Calculated properties

r2SCAN+rVV10 gives the 180° domain boundary on (11-20) in wurtzite CdSe (armchair polarity inversion boundary) a mean bond length of Cd (inside a domain) of 2.642 Å, a mean bond length of Cd (at the wall) of 2.647 Å and a mean bond length of Cd (at the moving wall's transition state) of 2.636 Å.

r²SCAN predicts that a Ga atom (bonded to 4 O; 3.10 Å from the defect) at interstitial H (charge +1; as a hydroxyl; nearest metals In at 2.5 Å, In at 2.6 Å, In at 2.8 Å, Ga at 3.1 Å and In at 3.1 Å) in a-InGaZnO (In:Ga:Zn = 4:1:1) (remark: such values missed their lab check; a learned potential made the glass) has a quadrupole coupling C_Q of ⁷¹Ga of 15.3 MHz and a field-gradient asymmetry η of 0.28.

r2SCAN+rVV10 predicts that the reaction S(g) → S(surface) on initially bare Cu(110), after adsorbing 11.2 S per nm² (0.72 nm² cell) (remark: this method missed its lab check; a rebuilt layer, which a real surface needn't reach) has a mean reaction energy (from zero up to this coverage) of -4.39 eV.

LC-ωPBE-D3(BJ)/SMD//B3LYP-D4 predicts that the aqueous cleavage of the Si-O bond of Si(OH)F2-OSiH3 (a cluster model of SiO2) by OH⁻ with N(CH3)4⁺ (3 further explicit waters, etchant at 1 mol/L, its parts already together, an alternative to the lowest path found, associative path) (remark: this method missed its lab check) has a Gibbs energy barrier at 25 °C (largest rise from the reactants or any minimum reached first) of 60.7 kJ/mol.

HSE06 (partly with r2SCAN force constants) + T-matrix and Boltzmann transport gives interstitial aluminum (Al_i) in diamond cubic silicon (Fd-3m, No. 227) (defect charge +1, conc. 1E20 cm-3, temp. 300 K, relaxation-time approx., w/o free-carrier scattering) (remark: the same calculation in r2SCAN missed its lab check on dopants that give free carriers; from a small supercell, whose images affect the defect strongly) a phonon frequency (below which 50% of the heat is carried) of 1.7 THz and a phonon mean free path (below which 50% of the heat is carried) of 1600 nm.

CCSD(T)//ωB97X-D3(BJ) gives the silylation channel of the gas-phase MoO2I2 + SiH4 reaction leading to MoO2(SiH3)I + HI (remark: not checked against measurements; a species has a lower, rearranged form) a reaction enthalpy at 298 K of 118.4 kJ/mol.

r2SCAN+rVV10 predicts that the reaction PH2* → PH* + H* (decomposition of an adsorbed fragment; the group's H moves to a surface As atom that is three or more bonds from its site, and its P atom bonds to a surface Ga atom that is two bonds from its site) at a threefold atom at the trench's edge and the dimer atom that it bears (Ga-PH2 and As-H) on otherwise clean GaAs(001)-β2(2×4) surface (2.55 nm² slab cell) has a length of the new H-As bond in the product of 1.51 Å and a length of the new P-Ga bond in the product of 2.45 Å.

PBEsol predicts that polar orthorhombic (Pca21) Hf0.5Zr0.5O2 with Y on 6.25% of the cation sites and Ta on 6.25% of the cation sites ((001) film at 0% biaxial strain, one quasi-random Hf14Zr14Y2Ta2O64 cell, single domain, axis 1 the long one and 3 along the polarization as counted from fluorite) (remark: not checked against measurements) has an elastic constant C11 of 367 GPa, an elastic constant C22 of 381 GPa, an elastic constant C33 of 369 GPa, an elastic constant C23 of 128 GPa, an elastic constant C13 of 114 GPa and an elastic constant C12 of 146 GPa.

r²SCAN predicts that a Zn atom (neighbours O at 1.86, 1.90 and 1.95 Å; nearest metal Zn at 2.68 Å; 2.42 Å from the defect) at an O vacancy (charge +1; the missing O was bonded to 1 In and 3 Zn; nearest metals Zn at 2.0 Å, In at 2.0 Å, Zn at 2.3 Å, Zn at 2.4 Å and Zn at 3.6 Å) in amorphous In-Zn oxide (In:Zn = 1:5) (remark: a learned potential made the glass; this form is never the stable one in HSE06) has a net s spin on the atom (in its PAW sphere) of 0.003 electrons, a net p spin on the atom (in its PAW sphere) of 0.010 electrons and a net d spin on the atom (in its PAW sphere) of 0.007 electrons.

B2GP-PLYP-D3(BJ)//ωB97X-D3(BJ) predicts that the gas-phase dissociative ionization e⁻ + ZnCl(StBu) → ZnCl⁺ + StBu + 2 e⁻ (remark: not checked against measurements) has a thermochemical threshold energy at 0 K of 12.30 eV.

HSE06 gives W on Hf's site in monoclinic HfO2 (P21/c) (charge -1, spin 3/2, about C1 symmetry, nucleus: Hf with 7 O at 2.04 to 2.24 Å, 3.41 Å from the atom with the most spin) (remark: hardly checked against measurements for such a metal; the isotropic part lacks core polarization) an isotropic ¹⁷⁷Hf hyperfine coupling a of 4.73 MHz and an axial ¹⁷⁷Hf hyperfine coupling b (A∥ = a + 2b) of 0.13 MHz.

r2SCAN+rVV10 gives the reaction Si-CH3 + H2O → Si-OH + CH4 of one molecule with one Si-CH3 bond in amorphous carbon-doped silicon oxide (SiCOH) with a methyl/Si molar ratio of unity (represented by Si22C22O33H66) (one representative bond, no molecule present yet, d(Si–C) = 1.84 Å, attacked Si bound to 3 O + 1 C, leaving C to 3 H + 1 Si, angles to the bond at C = 109°, 111°, 113°) (remark: the glass is a bond-switching model) a Bader charge of the attacked Si of 3.15 e and a Bader charge of the leaving C of -0.74 e.

r2SCAN with HSE06 band edges gives vanadium at the aluminum position in zinc-blende aluminum arsenide (remark: this method missed its lab check) a highest stable charge of 1 e and a lowest stable charge of -1 e.

r2SCAN-D4//ωB97X-D3(BJ) gives the reaction OsO2Cl(g) + e⁻ → OsOCl⁺(g) + O(g) + 2e⁻ (remark: not checked against measurements; a ground state's spin is unsure) a thermochemical threshold energy at 0 K of 15.52 eV.

rev-vdW-DF2 predicts that CHOH/ε-TaN(10-11) (N-terminated surface) (remark: some starts fell apart, so it may be short-lived) has a net Bader charge on the adsorbate of -0.87 e, a work function change on adsorption (one adsorbate per 1.12 nm²) of -0.05 eV and a highest harmonic wavenumber of the adsorbate of 3504 cm-1.

DLPNO-CCSD(T)/CBS//B3LYP-D4 plus ωB97M-V/SMD solvation with no outer waters gives the aqueous-phase association [MoO2(OH)2(H2O)] + C6H6O ⇌ [MoO2(C6H5O)(OH)(H2O)2] (ligand, in any protonation state: phenolate) (remark: not checked against measurements, and ωB97M-V/SMD's mean absolute error on binding constants is 8.1 log units) a log10 of the equilibrium constant at 25 °C of -1.6.

harmonic transition-state theory on rev-vdW-DF2 gives the surface reaction TaF5(ads) + AlI2(ads) → TaF4(ads) + AlFI2(ads) on Al-terminated Al3Ta(110) (remark: this method missed its lab check on barriers) a log10 of the forward rate constant in s⁻¹ (200 °C, per site at unit coverages) of 11.7, a log10 of the forward rate constant in s⁻¹ (300 °C, per site at unit coverages) of 11.9, a log10 of the forward rate constant in s⁻¹ (400 °C, per site at unit coverages) of 12.0 and a log10 of the backward rate constant in s⁻¹ (300 °C, per site at unit coverages) of 4.6.

HSE06 gives an O vacancy (charge +1; the missing O was bonded to 1 Ga and 2 Zn; nearest metals Ga at 1.5 Å, Zn at 1.8 Å, Zn at 2.1 Å, Zn at 3.4 Å and Ga at 3.6 Å) in a-InGaZnO4 at a low density of 5.24 g/cm³ (remark: not checked against measurements; a learned potential made the glass) an energy relative to the mean of the two neighbouring charge states (positive if this form is never stable) of 0.35 eV.

r2SCAN+rVV10 gives the reaction Na-O + H2O → Na-OH + H-O of one molecule with one Na-O bond in glassy Na2Si2O5 (at a representative 2.23 Å Na–O bond, with the attacked Na coordinated by 5 O, and the leaving O by 1 Si and 3 Na at 97°, 97° and 134° to that bond) (remark: not checked against measurements; a learned potential made the glass; other bonds change too; the search is unsure in glasses with a metal) an energy of the molecule beside the bond before it reacts (relative to the free gas and the empty glass) of -1.09 eV.

r²SCAN predicts that an In atom (bonded to 4 O; to 5 O without the defect; 2.16 Å from the defect) at an O vacancy holding two H (charge +2; as one H on metal and a hydroxyl; the missing O was bonded to 3 In and 1 Zn; nearest metals Zn at 2.1 Å, In at 2.1 Å, In at 2.2 Å, In at 2.7 Å and Zn at 2.8 Å) in amorphous In-Zn oxide (In:Zn = 1:3) (remark: such values missed their lab check, which had only other elements; a learned potential made the glass) has a quadrupole coupling C_Q of ¹¹⁵In of -275 MHz and a field-gradient asymmetry η of 0.46.

harmonic transition-state theory on optB88-vdW//rev-vdW-DF2 gives the Al(CH3)2F* → Al(CH3)2* + F* step on the Al-terminated γ-TiAl(110) slab (remark: the same calculation in rev-vdW-DF2 missed its lab check on barriers) a log10 of the forward rate constant in s⁻¹ (200 °C) of 7.2, a log10 of the forward rate constant in s⁻¹ (300 °C) of 8.2, a log10 of the forward rate constant in s⁻¹ (400 °C) of 8.9, a log10 of the backward rate constant in s⁻¹ (300 °C, per site at unit coverages) of 11.9 and a log10 of the reaction probability per collision from the gas (300 °C) of 0.0.

r2SCAN on PBEsol geometries gives Mo on Al's site at the 1/2⟨110⟩ edge dislocation in Al (Fm-3m) (Burgers vector 1/2⟨110⟩, line along ⟨112⟩, glide plane (111), one defect per 9.8 Å of line) (remark: this method missed its lab check; only the best place tried, as it's hardly bound or is repelled) a binding energy to the dislocation (positive if they attract) of -0.07 eV.

PBEsol ΔSCF on r2SCAN+rVV10 geometries gives a C atom (bonded to 2 H and 2 C; one of 4 alike) of gaseous (1,5-cyclooctadiene)dimethylplatinum (PtMe2(cod)) (free molecule) (remark: its lab check passed, but lacked some of these elements) a core-level C 1s binding energy (from the vacuum level, calibrated to one measured line) of 290.67 eV and a core-level C 1s binding-energy shift (relative to C bonded to 4 H in gaseous CH4) of -0.17 eV.

RPBE//r2SCAN+rVV10 predicts that the reaction SiHCl(g) → SiHCl* (addition to dangling bonds; the Si atom bridges the two sites) at the two atoms of one dimer (bare Ge and bare Ge) on 2×1-reconstructed Si(001), otherwise H-terminated (2.36 nm² slab cell) (remark: not checked against measurements; one of the step's bonds has already formed) has an adsorption energy before reaction (negative if bound) of -1.18 eV.